With r²SCAN, we obtain for ordered Si₁.₅Ge₀.₅C (P2₁) a heat of formation of 0.1 eV/atom.

Calculations on vacancy-ordered double perovskite Cs2SnCl6 (Fm-3m) with MS2 (remark: doubtful: it includes the strain energy of another functional's geometry) yield a heat of formation of -1.7 eV/atom.

With PBE+D3(BJ), we obtain for a two-dimensional crystal of ordered Sb₂S₁.₅Se₁.₅ (Pmn2₁) (1-layer) a heat of formation of -0.2 eV/atom.

Calculations on NaH3SeO5 (Cc) with MACE-MPA-0 (machine-learned potential) yield a heat of formation of -1.2 eV/atom.

With PBEsol, we obtain for ordered Ru₂Ge₀.₅Si₀.₅ (Pmn2₁) a heat of formation of -0.3 eV/atom.

With vdW-DF-cx, we obtain for Na₅InSe₄ (P2₁/m) a heat of formation of -1.1 eV/atom.

With PBE+D4, we obtain for CsCNO (Pnma) (remark: doubtful: it includes the strain energy of another functional's geometry) a heat of formation of -1.0 eV/atom.

Calculations on a two-dimensional crystal of ordered W₀.₅Mo₀.₅S₂ with PBE yield a heat of formation of -0.7 eV/atom.

With PET-OMat-S (machine-learned potential), we obtain for Cs₃La₂LuS₆ (C2/m) a heat of formation of -1.9 eV/atom.

With LDA, we obtain for Ga₂AlSb₃ (P3m1) a heat of formation of -0.1 eV/atom.

Calculations on LaIr2Si2 (P4/nmm) with PBEsol yield a heat of formation of -1.0 eV/atom.

With PBE+D3(BJ), we obtain for a sheet of Mo2ReS3Se3 (Cm) (1 layer) a heat of formation of -0.5 eV/atom.